Simulation summary

Task: estimate the rev-vdW-DF2 result for a bilayer of α-In2Se3 (fourfold side down) on α-In2Se3 (fourfold side up) midway between AcBbA BcCaB and AcBbA CaAbC stacking (-1% equibiaxial strain, bottom-up stacking notation, uppercase anions) (remark: not checked against measurements; a layer's own planes slip at some shifts, so it may keep its form only by symmetry; sensitive to the choice of valence shells).
Answer: stacking energy relative to AcBbA BcCaB 19.03 meV per unit cell and vertical distance between the nearest atomic planes of adjacent layers 3.188 Å